Within harmonic transition-state theory on optB88-vdW//rev-vdW-DF2, the reaction CHNH2* → CHNH* + H* on Rh(111) (remark: the same calculation in rev-vdW-DF2 missed its lab check on barriers) is found to have a log10 of the forward rate coefficient in s⁻¹ at 200 °C of 4.7, a log10 of the forward rate coefficient in s⁻¹ at 300 °C of 6.2, a log10 of the forward rate coefficient in s⁻¹ at 400 °C of 7.4 and a log10 of the reverse reaction rate per site in s⁻¹ at unit coverages and 300 °C of 4.5.

Within r2SCAN+rVV10, wurtzite GaN co-doped with Ca (4.17% of cation sites) and Ti (4.17% of cation sites) (fully relaxed, single Ga44Ca2Ti2N48 SQS) (remark: this method missed its lab check) is found to have an electronic dielectric constant in the basal plane of 5.56 and an out-of-plane optical dielectric constant (parallel to c) of 5.74.

Within rev-vdW-DF2//r2SCAN+rVV10, the reaction O-H* + Mo(NtBu)2(NMe2)2 → O-Mo(NtBu)2(NMe2)* + HNMe2 (Mo(NtBu)2(NMe2)2 = bis(tert-butylimido)bis(dimethylamido)molybdenum) on Cu2O(100) with bridging OH at an areal density of 5.6/nm², standing in for copper's native oxide (supercell area of 1.43 nm²) (remark: r2SCAN+rVV10 missed its lab check on barriers) is found to have an energy barrier with respect to the adsorbed state of 0.40 eV and an apparent barrier (transition state vs. separated reactants) of -0.62 eV.

self-trapped holes (a peroxide at charge +2) in amorphous In-Ga-Zn oxide (In:Ga:Zn = 1:4:1) (on atoms within a few Å of an O site at the top of the valence band, originally bonded to Ga at 1.90 Å, Zn at 1.91 Å, Zn at 1.98 Å) was studied in DFT-HSE06 (remark: a learned potential made the glass; not checked against measurements, and a related check on crystals missed; a single hole may be bound too weakly; one site in one model; includes a lasting rearrangement of the glass), where its Ec − ε(+1/+2) equals 2.18 eV, its Ec − ε(0/+1) equals 2.54 eV, its ε(+1/+2) − Ev equals 0.96 eV and its ε(0/+1) − Ev equals 0.59 eV.

the gas-phase DEA pathway of CH2NH2 with NH2⁻ as the ionic fragment and CH2 as the neutral fragment (parent molecule: aminomethyl radical) was studied in PBE0-D3(BJ)//ωB97X-D3(BJ) (remark: not checked against measurements), where its thermodynamic threshold energy at 0 K equals 3.83 eV.

Within PBE0-D3(BJ)/SMD//B3LYP-D4, the scission of the Si-N bond of Si(NH2)2F-NHSiH3 (a Si3N4 model cluster) by HF2⁻ in aqueous solution (2 extra explicit H2O, [etchant] = 1 M, associative pathway) (remark: this method missed its lab check) is found to have a ΔG(INT3, adduct) vs. separated reactants at 25 °C of -9.4 kJ/mol, a relative Gibbs energy of intermediate 4 (adduct, 25 °C, separated reactants taken as zero) of 16.4 kJ/mol, a ΔG (separated reactants → TS5, H transfer, T = 25 °C) of 23.4 kJ/mol, a Gibbs free energy at 25 °C of adduct intermediate Int5 referenced to the infinitely separated reactants of 24.7 kJ/mol, a free energy of the sixth transition state (Si-N bond breaking) relative to the isolated reactants at 25 °C of 26.8 kJ/mol and a Gibbs free energy change from the separated reactants to the product complex at 25 °C of -43.3 kJ/mol.

Within r2SCAN ΔSCF, the complex formed by boron on a lattice site and arsenic on a lattice site in diamond (C) (charge 0, atom: C with 3 C at 1.51 to 1.54 Å and 1 B at 1.55 Å, 1.5 Å from the defect) (remark: such values missed their lab check) is found to have a change in carbon 1s binding energy from its perfect-crystal value of -1.14 eV, an initial-state C 1s binding-energy shift with respect to the pristine crystal of -1.17 eV and a final-state contribution to the C 1s core-level shift relative to the perfect crystal of 0.03 eV.

Within RPBE//r2SCAN+rVV10, the etch step *TaCl3 + *Cl → TaCl4(g) (the Ta is an adatom, and takes Cl from the terrace) on Ta(110) whose terrace holds 4.9 Cl atoms per nm² (cell area 1.23 nm²) (remark: not checked against measurements; a higher saddle may lie on the way; the open-shell product is less sure) is found to have a max_(i<j) (Ej − Ei) along the reaction path, including desorption of 2.01 eV.